First-principles data

We ran perturbation theory (r²SCAN) on TlBSe₃ (No. 9) and found that its optical dielectric constant (AMSET input) is 7.7.